Relaxed structures from a DFT study of N on O's site near the interface of Al2O3 on GaN(0001)

They can include metastable forms and reference structures, such as a clean host or a free molecule. Learned potentials proposed many of the starting structures, and made any amorphous part.

A periodic cell (Al52Ga75H4N76O78, charge +1), relaxed in HSE06:
285
Lattice="11.4785 0 0 -0.4415 11.47 0 -0.3313 -0.3754 23.6772" pbc="T T T"
N 7.87 5.495 0.048
N 0.816 10.082 0.036
N 8.752 2.454 0.121
N 2.535 4.011 0.078
N 10.963 4.786 0.126
N 6.545 0.17 0.244
N 0.347 1.687 0.202
N 4.757 6.275 0.159
N 6.961 8.558 0.155
N 3.909 9.358 0.204
N 1.688 7.061 0.264
N 10.049 7.836 0.312
N 9.171 10.896 0.293
Ga 5.164 1.483 0.676
Ga 2.166 2.2 0.703
Ga 7.364 3.735 0.681
Ga 10.484 3.009 0.779
Ga 4.321 4.473 0.75
Ga 1.23 5.241 0.81
Ga 9.583 6.002 0.81
Ga 6.563 6.748 0.776
Ga 3.482 7.563 0.833
Ga 0.348 8.357 0.845
Ga 5.674 9.83 0.844
Ga 2.549 10.629 0.756
Ga 10.983 11.334 0.809
Ga 8.308 0.729 0.861
Ga 8.689 9.091 0.892
N 5.179 1.436 2.667
N 2.11 2.197 2.675
N 10.497 2.967 2.728
N 7.39 3.723 2.68
N 4.304 4.487 2.714
N 6.524 6.782 2.734
N 2.536 10.617 2.716
N 10.952 11.366 2.749
N 8.282 0.685 2.787
N 1.222 5.257 2.751
N 9.605 6.01 2.76
N 3.432 7.555 2.765
N 0.348 8.326 2.779
N 8.713 9.087 2.813
N 5.641 9.848 2.773
Ga 3.427 0.93 3.348
Ga 5.633 3.209 3.336
Ga 6.5 0.179 3.375
Ga 0.349 1.692 3.36
Ga 8.719 2.479 3.375
Ga 2.545 3.971 3.362
Ga 10.934 4.744 3.392
Ga 7.831 5.493 3.365
Ga 4.758 6.267 3.368
Ga 1.665 7.037 3.402
Ga 10.048 7.799 3.395
Ga 6.948 8.56 3.414
Ga 3.862 9.349 3.381
Ga 0.791 10.105 3.412
Ga 9.173 10.877 3.407
N 6.498 0.162 5.325
N 3.408 0.919 5.309
N 0.329 1.679 5.318
N 8.718 2.456 5.332
N 5.625 3.208 5.302
N 2.524 3.97 5.323
N 10.921 4.737 5.345
N 7.824 5.505 5.319
N 4.741 6.277 5.323
N 1.646 7.03 5.349
N 10.038 7.797 5.346
N 3.848 9.341 5.332
N 6.943 8.572 5.356
N 0.767 10.092 5.355
N 9.163 10.865 5.356
Ga 4.298 4.485 5.929
Ga 8.265 0.666 5.964
Ga 5.17 1.428 5.953
Ga 2.085 2.184 5.966
Ga 10.488 2.947 5.973
Ga 7.388 3.726 5.956
Ga 1.203 5.246 5.983
Ga 9.585 6.012 5.966
Ga 6.51 6.783 5.966
Ga 3.413 7.554 5.96
Ga 0.32 8.306 5.988
Ga 8.716 9.075 5.986
Ga 5.613 9.85 5.97
Ga 2.528 10.612 5.981
Ga 10.928 11.372 5.992
N 8.254 0.648 7.919
N 5.152 1.418 7.907
N 2.067 2.176 7.929
N 10.485 2.929 7.934
N 7.386 3.724 7.912
N 4.29 4.49 7.88
N 9.565 6.006 7.916
N 6.506 6.799 7.917
N 3.397 7.558 7.913
N 0.307 8.292 7.943
N 8.711 9.066 7.941
N 5.595 9.851 7.922
N 2.506 10.604 7.934
N -0.111 -0.115 7.95
N 1.182 5.241 7.955
Ga 8.707 2.428 8.536
Ga 5.611 3.204 8.492
Ga 2.536 3.957 8.518
Ga 4.735 6.284 8.497
Ga 6.485 0.157 8.565
Ga 3.391 0.91 8.572
Ga 0.316 1.652 8.614
Ga 10.86 4.73 8.557
Ga 7.806 5.514 8.572
Ga 1.643 7.038 8.564
Ga 10.021 7.77 8.584
Ga 6.928 8.596 8.561
Ga 3.833 9.343 8.566
Ga 0.755 10.063 8.601
Ga 9.152 10.855 8.568
N 5.603 3.205 10.432
N 4.732 6.297 10.429
N 6.456 0.181 10.525
N 3.369 0.909 10.538
N 8.705 2.423 10.477
N 2.558 3.954 10.478
N 10.814 4.726 10.524
N 7.758 5.518 10.545
N 1.655 7.009 10.549
N 10.008 7.739 10.538
N 6.905 8.647 10.516
N 3.799 9.354 10.523
N 9.157 10.853 10.511
N 0.309 1.62 10.619
N 0.753 10.001 10.566
Ga 1.167 5.192 10.948
Ga 7.365 3.693 11.046
Ga 4.338 4.516 11.008
Ga 5.137 1.464 11.098
Ga 10.438 2.917 11.127
Ga 6.45 6.846 11.124
Ga 3.435 7.559 11.1
Ga 8.708 9.084 11.104
Ga 8.248 0.642 11.179
Ga 2.083 2.198 11.179
Ga 0.284 8.213 11.224
Ga 5.546 9.898 11.188
Ga 2.473 10.6 11.206
Ga -0.577 11.251 11.241
Ga 9.491 6.007 11.281
H 8.282 0.582 12.72
O 0.969 4.992 12.761
O 7.309 3.298 12.864
O 4.804 4.641 12.851
O 6.445 7.347 12.92
O 3.848 7.456 12.919
O 8.932 8.914 12.938
O 4.919 1.665 12.989
O 1.895 2.488 13.028
O 5.058 10.045 13.034
O -0.412 10.679 13.031
O 10.392 2.982 13.078
O 8.984 6.109 13.147
O 0.164 7.804 13.103
O 2.427 10.941 13.089
Al 5.642 3.209 13.734
Al 0.512 3.566 13.746
Al 8.033 7.605 13.701
Al 4.498 0.001 13.83
Al 4.091 5.939 13.834
Al 8.733 2.898 13.892
Al 0.856 6.358 13.855
Al 5.111 8.419 13.894
Al 10.436 9.147 14.049
Al 0.951 11.013 14.18
Al 2.82 2.447 14.561
O 2.456 5.987 14.577
O 8.699 1.333 14.763
O -0.233 5.319 14.866
Al 9.399 5.751 14.927
O 6.777 8.627 14.919
O 4.163 3.586 14.966
O 5.668 0.303 15.127
O 9.55 7.649 15.081
O 0.533 9.527 15.089
O 0.487 0.734 15.184
O 3.306 0.85 15.157
O 6.676 2.946 15.22
O 8.964 4.053 15.156
O 4.923 6.696 15.202
O 9.371 10.264 15.198
O 1.347 3.141 15.317
O 3.889 9.179 15.334
Al 10.19 0.504 15.381
Al 7.108 1.149 15.63
O 7.534 5.974 15.688
Al 7.895 9.647 15.93
Al 2.808 6.584 16.202
Al 6.437 7.29 16.17
N 2.855 8.425 16.165
Al 7.481 4.232 16.276
Al 4.623 0.902 16.535
Al 0.673 2.059 16.645
Al 0.073 5.304 16.648
O 7.329 11.117 16.638
Al 4.388 3.999 16.702
O 1.039 6.834 16.706
Al 0.986 8.83 16.652
O 10.388 1.598 16.774
O 9.885 5.9 16.952
Al 9.558 7.65 17.012
O 7.933 8.303 17.085
O 6.261 1.507 17.238
Al 4.114 9.23 17.166
O 3.891 2.413 17.297
O 3.264 5.271 17.335
O 5.961 4.524 17.373
O 10.773 8.869 17.371
O 0.215 3.75 17.495
O 5.388 8.004 17.458
O 4.098 10.913 17.611
O 8.568 3.887 17.748
O 1.6 1.396 18.048
Al 9.573 2.499 18.021
Al 7.21 0.406 18.131
O 1.586 9.735 18.314
Al 9.101 5.399 18.701
O 8.576 1.222 18.775
Al 3.349 2.344 18.978
O 9.682 7.231 19.009
Al 10.345 9.36 19.028
Al 1.617 -0.067 19.072
Al 5.929 4.612 19.208
Al 5.141 7.643 19.173
O 3.792 8.863 19.209
O -0.557 11.065 19.192
O 2.199 3.703 19.346
Al 2.934 5.359 19.33
O 6.004 10.839 19.333
O 10.655 2.248 19.427
Al 0.368 3.554 19.361
O 4.666 5.986 19.424
O 1.657 6.664 19.403
O 8.77 10.154 19.382
O 10.723 5 19.471
Al 4.197 10.759 19.476
O 3.403 0.621 19.63
Al 1.928 8.464 19.598
Al 9.962 0.545 19.678
O 4.867 3.243 19.692
O 7.561 5.207 19.71
Al -0.219 6.709 19.847
Al 7.21 9.702 19.895
O 6.565 8.124 19.983
O 0.118 8.54 20.061
O 1.601 -0.322 21.087
O 0.566 3.668 21.292
O 3.048 5.171 21.289
O 3.992 10.608 21.329
O 9.403 0.659 21.409
O 6.761 2.085 21.362
O 2.086 8.646 21.405
O 5.822 4.779 21.537
O 3.414 2.297 21.557
Al 5.267 2.94 21.577
O 8.986 3.862 21.587
O 10.8 6.347 21.578
Al 3.138 0.468 21.673
Al 7.621 5.134 21.665
O 8.038 6.923 21.749
O 4.83 7.662 21.676
O 7.304 9.773 21.661
O 10.07 9.27 21.776
Al 0.498 9.586 21.758
Al 8.375 2.141 21.916
Al 2.258 3.669 21.863
Al 10.629 4.535 21.919
Al 6.665 8.09 21.911
Al 4.487 5.9 21.976
Al 3.666 9.002 22.051
Al 9.638 7.544 22.169
Al 8.824 10.502 22.152
H 6.261 -0.237 22.903
H -0.017 1.291 22.861
H 1.352 6.704 22.923
N 3.095 0.508 23.645
N 5.269 2.865 23.656

A periodic cell (Al52Ga75H4N76O78, net moment 1 μB), relaxed in HSE06:
285
Lattice="11.4785 0 0 -0.4415 11.47 0 -0.3313 -0.3754 23.6772" pbc="T T T"
N 7.866 5.497 0.046
N 0.795 10.088 0.042
N 8.745 2.454 0.118
N 2.529 4.003 0.086
N 10.959 4.784 0.125
N 6.543 0.171 0.239
N 0.34 1.686 0.199
N 4.75 6.265 0.17
N 6.964 8.552 0.155
N 3.907 9.365 0.197
N 1.687 7.061 0.257
N 10.051 7.829 0.287
N 9.159 10.884 0.286
Ga 5.164 1.483 0.678
Ga 2.162 2.192 0.707
Ga 7.361 3.737 0.676
Ga 2.546 10.628 0.747
Ga 10.479 3.009 0.772
Ga 4.314 4.471 0.755
Ga 1.227 5.242 0.804
Ga 9.582 6.002 0.802
Ga 6.558 6.748 0.773
Ga 3.484 7.572 0.822
Ga 0.345 8.356 0.835
Ga 5.673 9.827 0.831
Ga 10.968 11.336 0.802
Ga 8.305 0.728 0.854
Ga 8.689 9.078 0.883
N 5.189 1.444 2.667
N 2.117 2.203 2.677
N 10.507 2.974 2.724
N 7.4 3.73 2.677
N 4.31 4.492 2.716
N 1.231 5.264 2.746
N 6.533 6.787 2.733
N 2.544 10.624 2.711
N 10.958 11.375 2.743
N 8.293 0.692 2.78
N 9.617 6.016 2.753
N 3.44 7.564 2.758
N 0.358 8.332 2.77
N 8.727 9.09 2.806
N 5.652 9.856 2.766
Ga 3.436 0.938 3.345
Ga 5.644 3.217 3.334
Ga 6.512 0.187 3.369
Ga 0.357 1.698 3.361
Ga 8.731 2.486 3.37
Ga 2.552 3.978 3.362
Ga 10.946 4.75 3.388
Ga 7.845 5.5 3.359
Ga 4.766 6.274 3.36
Ga 1.676 7.045 3.395
Ga 10.063 7.803 3.39
Ga 6.961 8.568 3.405
Ga 3.872 9.358 3.373
Ga 0.799 10.113 3.404
Ga 9.183 10.883 3.398
N 6.521 0.183 5.318
N 3.427 0.937 5.304
N 0.352 1.694 5.319
N 8.744 2.471 5.326
N 5.646 3.225 5.295
N 2.543 3.984 5.321
N 10.947 4.749 5.342
N 7.852 5.517 5.311
N 4.762 6.29 5.313
N 1.668 7.042 5.343
N 10.067 7.808 5.34
N 6.97 8.587 5.347
N 3.869 9.357 5.324
N 0.788 10.106 5.347
N 9.189 10.881 5.346
Ga 5.189 1.449 5.949
Ga 7.41 3.738 5.949
Ga 4.317 4.5 5.927
Ga 6.533 6.795 5.95
Ga -0.083 -0.083 5.992
Ga 8.293 0.682 5.958
Ga 2.108 2.202 5.975
Ga 10.513 2.963 5.978
Ga 1.229 5.26 5.989
Ga 9.615 6.024 5.964
Ga 3.436 7.567 5.953
Ga 0.349 8.321 5.987
Ga 8.75 9.091 5.971
Ga 5.638 9.87 5.957
Ga 2.549 10.63 5.975
N -0.069 -0.092 7.949
N 8.297 0.672 7.91
N 5.178 1.454 7.896
N 2.1 2.203 7.936
N 10.523 2.953 7.939
N 7.417 3.742 7.898
N 4.314 4.513 7.871
N 9.611 6.022 7.914
N 6.543 6.814 7.894
N 3.43 7.575 7.902
N 0.352 8.314 7.94
N 8.769 9.091 7.92
N 5.634 9.882 7.903
N 2.538 10.632 7.924
N 1.221 5.261 7.961
Ga 6.515 0.203 8.547
Ga 8.739 2.455 8.534
Ga 5.637 3.239 8.502
Ga 2.574 3.979 8.547
Ga 4.771 6.3 8.49
Ga 6.982 8.617 8.508
Ga 3.867 9.365 8.539
Ga 3.425 0.936 8.585
Ga 0.355 1.673 8.629
Ga 10.908 4.75 8.576
Ga 7.846 5.529 8.552
Ga 1.68 7.057 8.574
Ga 10.07 7.789 8.58
Ga 0.796 10.085 8.609
Ga 9.197 10.882 8.57
N 5.633 3.265 10.426
N 4.784 6.322 10.415
N 6.995 8.67 10.439
N 6.493 0.249 10.492
N 3.4 0.936 10.541
N 8.741 2.462 10.47
N 2.601 3.98 10.51
N 10.877 4.749 10.55
N 7.818 5.537 10.512
N 10.076 7.757 10.534
N 3.855 9.379 10.481
N 9.221 10.89 10.516
N 0.351 1.646 10.629
N 1.701 7.033 10.559
N 0.809 10.024 10.574
Ga 7.393 3.725 11.047
Ga 1.224 5.221 11.003
Ga 10.473 2.935 11.137
Ga 4.378 4.561 11.078
Ga 6.517 6.875 11.06
Ga 3.493 7.589 11.087
Ga 8.779 9.113 11.081
Ga 5.638 9.924 11.051
Ga 8.284 0.677 11.159
Ga 5.159 1.526 11.155
Ga 2.127 2.223 11.221
Ga 0.344 8.243 11.247
Ga 2.544 10.622 11.206
Ga 9.536 6.026 11.265
Ga -0.508 11.278 11.28
H 8.324 0.645 12.699
O 1.089 5.039 12.835
O 6.593 7.394 12.822
O 4.839 1.923 12.925
O 7.315 3.393 12.872
O 4.737 4.771 12.933
O 3.875 7.504 12.892
O 9.086 8.966 12.91
O 5.343 9.988 12.868
O 1.833 2.477 13.07
O 10.381 3.014 13.072
O 9.033 6.141 13.126
O -0.245 10.726 13.072
O 2.565 10.86 13.098
O 0.235 7.869 13.163
Al 5.594 3.303 13.741
Al 8.15 7.681 13.653
Al 0.485 3.605 13.789
Al 5.306 8.371 13.8
Al 8.712 2.908 13.881
Al 4.012 6.076 13.933
Al 0.826 6.385 13.934
Al 4.183 10.885 13.921
Al 10.575 9.224 14.053
Al 1.121 11.183 14.285
Al 2.787 2.431 14.587
O 8.635 1.334 14.743
O -0.307 5.247 14.816
O 2.405 6.195 14.783
O 6.979 8.615 14.845
Al 9.324 5.742 14.907
O 5.503 0.476 15.013
O 4.108 3.576 15.021
O 5.097 6.863 15.046
O 4.269 9.42 14.965
O 0.378 0.821 15.133
O 9.653 7.619 15.101
O 6.651 2.982 15.219
O 8.989 4.011 15.187
O 0.678 9.691 15.22
O 9.434 10.243 15.196
O 2.993 0.779 15.252
Al 10.116 0.496 15.352
O 1.296 3.175 15.392
Al 7.006 1.171 15.582
O 7.524 5.928 15.644
Al 7.968 9.629 15.94
Al 6.513 7.314 16.113
Al 7.474 4.212 16.296
Al 4.484 0.846 16.502
O 7.241 11.081 16.542
Al 0.584 1.928 16.641
Al -0.219 4.959 16.61
Al 2.367 6.397 16.555
Al 4.373 3.936 16.747
Al 4.109 9.175 16.661
N 2.533 8.229 16.782
O 10.302 1.352 16.864
Al 0.945 9.229 16.889
O 9.704 5.804 16.953
O 0.741 6.279 17.041
Al 9.631 7.59 17.019
O 7.985 8.261 17.073
O 6.15 1.438 17.195
O 3.817 2.356 17.313
O 5.362 8.063 17.349
O 5.942 4.509 17.383
O 3.267 5.174 17.444
O 10.768 8.897 17.437
O -0.119 3.465 17.524
O 3.989 10.769 17.463
O 8.508 3.793 17.779
Al 9.586 2.439 18.03
Al 7.145 0.361 18.066
O 1.474 1.361 18.107
O 1.554 9.873 18.502
Al 9.065 5.336 18.695
O 8.488 1.173 18.763
Al 3.325 2.331 19.006
O 9.711 7.205 18.99
Al 5.073 7.677 19.055
Al 10.262 9.28 19.128
Al 1.513 -0.012 19.234
Al 5.902 4.643 19.208
O 5.899 10.798 19.25
O -0.641 10.995 19.341
Al 0.297 3.44 19.403
O 2.12 3.66 19.352
Al 2.939 5.304 19.381
O 4.659 6.014 19.433
O 3.732 8.805 19.385
O 8.673 10.102 19.366
Al 4.078 10.653 19.35
O 10.556 2.165 19.536
O 10.704 4.934 19.46
O 1.702 6.642 19.488
O 3.384 0.61 19.611
Al 9.845 0.479 19.687
O 4.81 3.286 19.687
O 7.545 5.199 19.713
Al 1.932 8.445 19.667
Al -0.181 6.643 19.791
Al 7.098 9.695 19.879
O 6.482 8.104 19.951
O 0.113 8.483 20.08
O 1.574 -0.272 21.154
O 0.539 3.614 21.323
O 3.057 5.117 21.305
O 3.969 10.612 21.314
O 9.304 0.616 21.42
O 6.731 2.099 21.36
O 5.812 4.778 21.542
O 10.784 6.309 21.546
O 2.036 8.664 21.477
O 3.409 2.284 21.554
Al 5.244 2.951 21.577
O 8.964 3.853 21.595
O 7.236 9.755 21.647
Al 3.166 0.454 21.679
Al 7.609 5.128 21.658
O 8.021 6.92 21.73
O 10.029 9.256 21.742
O 4.82 7.645 21.751
Al 0.471 9.597 21.771
Al 8.347 2.129 21.906
Al 2.236 3.636 21.875
Al 10.609 4.516 21.915
Al 6.628 8.066 21.893
Al 4.48 5.896 21.983
Al 3.66 9.005 22.023
Al 9.635 7.516 22.137
Al 8.762 10.467 22.146
H 6.25 -0.235 22.897
H -0.012 1.29 22.857
H 1.35 6.712 22.916
N 3.098 0.511 23.656
N 5.262 2.867 23.66

A periodic cell (Al52Ga75H4N76O78, charge -1), relaxed in HSE06:
285
Lattice="11.4785 0 0 -0.4415 11.47 0 -0.3313 -0.3754 23.6772" pbc="T T T"
N 5.602 3.249 0.001
N 0.81 10.085 0.005
N 8.749 2.46 0.122
N 2.532 4.009 0.095
N 10.961 4.793 0.109
N 7.87 5.502 0.053
N 3.908 9.365 0.125
N 6.55 0.177 0.234
N 0.348 1.692 0.197
N 4.758 6.27 0.175
N 1.693 7.065 0.243
N 6.975 8.556 0.15
N 10.058 7.837 0.275
N 9.176 10.884 0.273
Ga 5.172 1.489 0.68
Ga 2.168 2.199 0.71
Ga 7.365 3.744 0.679
Ga 2.559 10.621 0.709
Ga 8.316 0.726 0.84
Ga 10.487 3.018 0.76
Ga 4.318 4.477 0.754
Ga 1.228 5.25 0.792
Ga 9.589 6.01 0.789
Ga 6.563 6.755 0.768
Ga 3.49 7.589 0.792
Ga 0.355 8.367 0.811
Ga 5.662 9.826 0.792
Ga 10.991 11.333 0.777
Ga 8.696 9.082 0.871
N 5.194 1.447 2.674
N 2.12 2.207 2.683
N 10.51 2.978 2.72
N 7.404 3.734 2.685
N 4.312 4.496 2.722
N 1.233 5.27 2.741
N 9.621 6.021 2.748
N 6.537 6.792 2.734
N 3.443 7.571 2.742
N 5.651 9.858 2.744
N 2.55 10.624 2.694
N 10.965 11.378 2.731
N 8.299 0.692 2.773
N 0.361 8.337 2.757
N 8.731 9.094 2.801
Ga 3.439 0.935 3.337
Ga 5.646 3.221 3.334
Ga 6.516 0.184 3.358
Ga 0.359 1.7 3.354
Ga 8.735 2.487 3.365
Ga 2.553 3.983 3.36
Ga 10.948 4.755 3.382
Ga 7.849 5.506 3.356
Ga 4.766 6.282 3.351
Ga 1.68 7.052 3.382
Ga 10.067 7.808 3.381
Ga 6.96 8.576 3.392
Ga 3.875 9.362 3.361
Ga 0.807 10.116 3.39
Ga 9.191 10.886 3.389
N 6.522 0.183 5.314
N 3.428 0.937 5.304
N 0.351 1.695 5.318
N 8.745 2.471 5.327
N 5.645 3.227 5.299
N 2.542 3.987 5.322
N 10.946 4.752 5.341
N 7.853 5.521 5.313
N 4.761 6.295 5.31
N 1.668 7.046 5.337
N 10.067 7.811 5.336
N 6.969 8.592 5.342
N 3.87 9.36 5.319
N 0.79 10.109 5.341
N 9.19 10.883 5.343
Ga 5.19 1.449 5.949
Ga 7.41 3.741 5.949
Ga 4.316 4.504 5.926
Ga 6.532 6.8 5.947
Ga -0.083 -0.082 5.99
Ga 8.292 0.682 5.959
Ga 2.108 2.203 5.973
Ga 10.513 2.965 5.978
Ga 1.228 5.264 5.987
Ga 9.615 6.027 5.964
Ga 3.435 7.571 5.951
Ga 0.349 8.324 5.983
Ga 8.748 9.094 5.969
Ga 5.636 9.872 5.957
Ga 2.55 10.631 5.975
N -0.072 -0.092 7.949
N 8.291 0.671 7.915
N 5.175 1.452 7.9
N 2.098 2.203 7.938
N 10.521 2.955 7.943
N 7.414 3.744 7.899
N 4.31 4.516 7.872
N 9.609 6.023 7.917
N 6.539 6.817 7.894
N 3.426 7.577 7.902
N 0.348 8.316 7.939
N 8.764 9.092 7.922
N 5.629 9.883 7.907
N 2.535 10.631 7.927
N 1.218 5.263 7.961
Ga 8.736 2.456 8.536
Ga 5.633 3.24 8.505
Ga 4.766 6.303 8.495
Ga 6.976 8.62 8.518
Ga 6.509 0.201 8.562
Ga 3.421 0.935 8.591
Ga 0.352 1.673 8.634
Ga 2.57 3.981 8.552
Ga 10.907 4.753 8.585
Ga 7.842 5.533 8.556
Ga 1.676 7.059 8.579
Ga 10.067 7.791 8.585
Ga 3.863 9.364 8.55
Ga 0.792 10.085 8.616
Ga 9.194 10.881 8.575
N 5.626 3.266 10.428
N 4.776 6.324 10.418
N 6.984 8.673 10.45
N 6.481 0.244 10.514
N 3.393 0.933 10.548
N 8.736 2.461 10.472
N 2.595 3.981 10.514
N 7.811 5.54 10.515
N 10.069 7.758 10.538
N 3.848 9.374 10.493
N 9.215 10.889 10.521
N 0.345 1.642 10.633
N 10.875 4.751 10.562
N 1.693 7.034 10.56
N 0.802 10.022 10.58
Ga 7.387 3.727 11.049
Ga 1.222 5.226 11.022
Ga 10.469 2.934 11.144
Ga 4.371 4.563 11.092
Ga 6.507 6.874 11.074
Ga 3.483 7.583 11.107
Ga 8.771 9.111 11.094
Ga 5.624 9.917 11.089
Ga 8.279 0.677 11.165
Ga 5.147 1.53 11.173
Ga 2.121 2.223 11.23
Ga 2.536 10.619 11.221
Ga 9.527 6.029 11.28
Ga 0.336 8.241 11.262
Ga -0.514 11.273 11.296
H 8.327 0.645 12.704
O 6.568 7.396 12.831
O 4.801 1.969 12.926
O 7.307 3.391 12.87
O 4.728 4.79 12.939
O 1.124 5.056 12.857
O 3.836 7.482 12.913
O 9.069 8.959 12.918
O 5.296 9.957 12.905
O 1.82 2.481 13.073
O 10.379 3.019 13.073
O 9.013 6.142 13.13
O -0.257 10.715 13.086
O 2.546 10.844 13.108
O 0.226 7.86 13.168
Al 5.579 3.326 13.748
Al 8.124 7.68 13.668
Al 0.481 3.621 13.801
Al 5.265 8.345 13.842
Al 8.705 2.906 13.882
Al 3.967 6.06 13.979
Al 0.835 6.395 13.974
Al 4.137 10.829 13.982
Al 10.564 9.201 14.083
Al 1.106 11.161 14.309
Al 2.787 2.423 14.586
O 8.632 1.334 14.745
O -0.319 5.23 14.801
Al 9.306 5.749 14.921
O 2.383 6.227 14.859
O 6.957 8.616 14.858
O 5.495 0.456 15.006
O 4.083 3.608 15.014
O 4.196 9.375 15.026
O 5.085 6.85 15.055
O 9.652 7.625 15.101
O 0.372 0.802 15.163
O 2.993 0.764 15.249
O 6.635 2.979 15.214
O 8.971 4.012 15.182
O 0.691 9.664 15.235
O 9.421 10.238 15.198
Al 10.104 0.487 15.374
O 1.288 3.161 15.394
Al 6.995 1.164 15.577
O 7.499 5.932 15.623
Al 7.96 9.619 15.953
Al 6.494 7.317 16.134
Al 7.454 4.219 16.292
Al 4.486 0.822 16.514
O 7.254 11.089 16.542
Al -0.25 4.95 16.597
Al 0.572 1.938 16.655
Al 4.336 3.959 16.746
Al 2.323 6.474 16.659
Al 3.971 9.098 16.737
O 10.293 1.35 16.882
O 9.669 5.79 16.918
Al 0.983 9.224 16.923
O 0.669 6.275 17.052
Al 9.643 7.584 17.051
O 7.982 8.248 17.075
O 6.145 1.431 17.187
N 2.477 8.175 17.23
O 3.814 2.355 17.29
O 5.92 4.521 17.369
O 5.347 8.056 17.36
O 10.755 8.93 17.424
O -0.15 3.469 17.52
O 3.227 5.163 17.464
O 3.991 10.758 17.482
O 8.485 3.8 17.774
Al 9.574 2.459 18.032
Al 7.145 0.363 18.064
O 1.461 1.458 18.163
O 1.526 10.049 18.491
Al 9.062 5.341 18.699
O 8.47 1.199 18.765
Al 3.306 2.348 18.979
O 9.701 7.149 18.959
Al 5.082 7.694 19.069
Al 10.303 9.364 19.102
Al 5.89 4.654 19.194
Al 1.506 0.069 19.28
Al 2.005 8.418 19.329
O 8.682 10.124 19.343
O 5.919 10.818 19.266
Al 0.301 3.433 19.403
O 2.122 3.665 19.386
Al 2.937 5.303 19.396
O 4.659 6.026 19.441
Al 4.091 10.697 19.374
O -0.649 11.065 19.385
O 10.526 2.193 19.547
O 10.692 4.913 19.488
O 1.686 6.58 19.525
O 3.821 8.871 19.519
O 3.399 0.66 19.627
Al 9.821 0.515 19.697
O 4.801 3.299 19.677
O 7.533 5.192 19.712
Al -0.159 6.648 19.765
O 6.517 8.099 19.942
Al 7.116 9.696 19.867
O 0.133 8.488 19.964
O 1.581 -0.222 21.176
O 0.541 3.597 21.336
O 3.074 5.113 21.327
O 3.991 10.674 21.344
O 9.292 0.624 21.428
O 6.725 2.106 21.368
O 2.039 8.66 21.356
O 10.8 6.324 21.535
O 3.43 2.303 21.593
Al 5.238 2.961 21.57
O 8.959 3.857 21.6
O 5.816 4.775 21.555
Al 7.608 5.128 21.649
O 7.267 9.747 21.637
Al 3.179 0.481 21.696
O 8.035 6.913 21.729
O 10.06 9.252 21.702
Al 0.528 9.576 21.68
O 4.853 7.637 21.751
Al 8.341 2.138 21.91
Al 2.241 3.642 21.876
Al 10.613 4.529 21.88
Al 6.645 8.063 21.881
Al 3.651 9.002 21.897
Al 4.492 5.901 21.985
Al 9.651 7.522 22.117
Al 8.793 10.461 22.129
H 6.242 -0.219 22.891
H 0.01 1.301 22.855
H 1.353 6.718 22.901
N 3.104 0.525 23.673
